Simulation summary

At the DFT-r2SCAN level, neutral oxygen at an interstitial site (O_i) in MoW3TaN5 [P3m1] (40-site supercell) shows an electronic density of states near the Fermi level (within about 0.4 eV) of 0.420 states/eV per atom.
At the DFT-PBEsol level, a neutral Al vacancy in MnFeAl2 [Fm-3m] (32-atom cell) shows an electronic density of states near the Fermi level (within about 0.4 eV) of 0.862 states/eV per atom, a spin polarization around the Fermi energy of -57.92 % and a maximum spin magnetic moment on a single atom of 2.592 Bohr magnetons.
According to optB86b-vdW, a neutral copper-on-palladium antisite (Cu_Pd) (site 1 of 7) in BiCuPd14 [Amm2] (32-site supercell) has an electronic density of states near the Fermi level (within about 0.4 eV) of 1.308 states/eV per atom.
According to DFT-HSE06, cadmium at the silver position (Cd_Ag) in BiAgLa2 [P4/mmm] (1/8 substitution) has an electronic density of states near the Fermi level (within about 0.4 eV) of 0.701 states/eV per atom.
According to DFT-HSE06, neutral nitrogen at an interstitial site (N_i) in Y8Ge3SbTe4 [R-3m] (32-site supercell) has an electronic density of states near the Fermi level (within about 0.4 eV) of 0.131 states/eV per atom.
According to N12, a neutral Sb-on-B antisite (site 2 of 2) in InGa2B2Sb5 [Cm] (30-atom cell) has an electronic density of states near the Fermi level (within about 0.4 eV) of 0.184 states/eV per atom.
At the DFT-HSE06 level, a neutral niobium vacancy (V_Nb) (next to 5 Nb and 3 Rh) in RhNb4 [R-3m] (35-site supercell) shows an electronic density of states near the Fermi level (within about 0.4 eV) of 0.668 states/eV per atom.
According to GFN1-xTB (tight binding), a neutral germanium vacancy (V_Ge) (site 11 of 14) in SnGe7 [Pm] (32-site supercell) has an electronic density of states near the Fermi level (within about 0.4 eV) of 0.261 states/eV per atom.